Computed values

TiNbHf2N4 [Pmm2]
functional: optB86b-vdW
remark: doubtful: it includes the strain energy of another functional's geometry
enthalpy of formation: -1.76 eV/atom

AlNbO4 [P21212]
functional: GW (G₀W₀@r²SCAN)
computed direct band gap: 4.189 eV